Calculated properties

[DFT (r2SCAN)] Ba3MgY3Se8 (R-3m), P substitutional on Se (P_Se) (6-fold site), 1 in 16: substitutional energy = 0.76 eV
[DFT (r2SCAN)] K2N2F (P-1), P substituting for N, 1 in 14: a-axis length = 3.793 Å, unit-cell edge length b = 4.007 Å, c lattice constant = 7.361 Å, mean shortest interatomic distance from the doping site = 1.577 Å, relative variation of the volume per atom = 3.669 %
[DFT (r2SCAN)] ScCu2Si2 (I4/mmm), neutral Cu vacancy defect (Vac_Cu), 25-atom cell: mean outward NN displacement Δr around the defect = -0.148 Å, greatest distance moved by any host atom = 0.153 Å
[TM] Cs5F4Cl (C2/m), neutral interstitial H atom (H_i), 30-atom cell (remark: doubtful: the moment doesn't fit the electron count, so bands are partly filled on this k-mesh): total spin magnetic moment of the cell = 0.750 μB, largest atomic spin magnetic moment = 0.026 μB
[HSE03] HfPtS3Se (Pm), sheet, 1 layer (remark: doubtful): CBM depth below vacuum = 5.04 eV
[PET-OMat-S (machine-learned potential)] EuAu2Ge2 (I4/mmm), (1 0 0)-oriented surface, 8.8 Å film: surface energy per unit area = 0.70 J m⁻²
[hybrid DFT (HSE06)] Hf2PtSi2 (P4/mbm), (1 0 0)-oriented surface, 6.3 Å film (remark: doubtful: it includes the strain energy of another functional's geometry): surface energy per unit area = 1.97 J m⁻²
[hybrid DFT (HSE06)] TiTaMoRh (F-43m): theoretical VBM–CBM gap = 0.00 eV
[hybrid DFT (HSE06)] MgZn2SSe2 (I-4m2), (100) surface, 7.9 Å film: theoretical VBM–CBM gap = 3.27 eV
[r²SCAN+rVV10] BaOsCoO6 (P312): magnetization M = 0.11 μB/atom
[r²SCAN+D3(BJ)-ATM+SOC] ordered LaIr2Sb0.5As1.5 (P-4m2): DOS near EF (about ±0.4 eV) = 0.485 states/eV per atom
[DFT (r2SCAN)] La3RhAg2In3 (P-62m), (10-10)-oriented surface, 19.5 Å film: DOS near EF (about ±0.2 eV) = 0.822 states/eV per atom
[rMS-RPBEl] In12SnBi3 (P4/mmm), neutral Sn-on-Bi antisite defect (Sn_Bi) (site 1 of 2), 32-atom cell, from the pure elements (remark: doubtful: it includes the strain energy of another functional's geometry): defect formation energy = -0.08 eV
[PET-OMat-S (machine-learned potential)] RuCo2AlC (P4/mmm): C44 = 110.6 GPa, Voigt-Reuss-Hill Poisson ratio ν_VRH = 0.264
[AM05] LaLuAl2O6 (P4/mmm) (remark: doubtful: it includes the strain energy of another functional's geometry): mixing energy relative to LaAlO3 and LuAlO3 in the Pm-3m structure = 4.705 meV/atom
[DFT (r2SCAN)] Ag4TeO4S (P213), Au substitutional on Ag (Au_Ag) (6-fold site), 1 in 16: substitutional energy = 0.37 eV